Computed values

[r2SCAN+rVV10] Ti₂PtBa₆O₁₁ (Immm): bulk modulus B = 118 GPa
[r2SCANh] TaZnLiO₄ (Imma): static dielectric constant κ = 44.8
[HSE06 hybrid DFT] InSiAsO6 (P-31c): formation energy from the elements = -1.92 eV/atom
[r2SCAN meta-GGA] Ir₄MgSc₃ (Im3̄m): net magnetic moment μ = 0.00 μB/atom
[DFT (PBEsol)] ScNbB2 (Amm2): D_calc = 5.54 g/cm3, formation energy ΔE_cp relative to the most competing phases = 121 meV atom⁻¹, DOS(E_F) = 0.62 per eV per atom
[r2SCAN meta-GGA] Ga₂ZnLi₄ (R3̄m): modulus of elasticity in shear = 37 GPa, Young's modulus E = 86 GPa
[r2SCAN meta-GGA] Ni₃CuO₆ (Cmmm), (130) surface plane: specific surface energy = 1.70 J/m^2
[r2SCAN meta-GGA] Fe9Sn (P4/m): formation energy from the elements = 0.05 eV/atom
[r2SCAN meta-GGA] K₅O (Pmmn): net magnetic moment μ = 0.00 μB/atom
[r2SCAN+D4] arsenic oxychloride (P2₁2₁2₁), (001) surface plane: ionization energy = 6.66 eV
[r2SCAN meta-GGA] Be2VN3 (Cc): V/N = 8.7 A^3/atom
[Boltzmann equation in r2SCAN] ScRh(BO3)2 (R-3), temperature: 300: average κ_L at room temperature (BTE, r2SCAN) = 26.06 W/(m·K), lattice contribution to the thermal conductivity along the least conducting axis at room temperature, calculated by solving the BTE with the r²SCAN functional = 20.03 W/(m·K), lattice thermal conductivity anisotropy ratio κ_max/κ_min at room temperature (BTE, r2SCAN) = 1.45, mean relative phonon linewidth at room temperature (BTE, r2SCAN) = 0.81 %, off-diagonal fraction κ_OD/κ_L at room temperature (BTE, r2SCAN) = 1.05 %
[r2SCAN meta-GGA] CdHgSi₂As₄ (I4̄), (100) surface plane: specific surface energy = 0.73 J/m^2
[r2SCAN+U] strontium ferrate(VI) (I4₁/a): modulus of elasticity in shear = 27 GPa, Young's modulus E = 73 GPa
[r2SCAN meta-GGA] Li₂SiS₃ (Cmc2₁): formation energy from the elements = -1.21 eV/atom
[AMSET (on r2SCAN's bands)] Sb₂TeSe₂ (R3̄m): electron mobility in the photodiode = 295.9 cm² V⁻¹ s⁻¹, photodiode hole mobility μ_h = 128.6 cm² V⁻¹ s⁻¹